First-principles data

GaNaSeTe, 2D slab
functional: PBEsol
remark: doubtful
E_vac − EF: 4.67 eV

cubic LiFeO2 (lithium iron dioxide) in Fd-3m
functional: r2SCAN
magnetization M: 1.25 μB/atom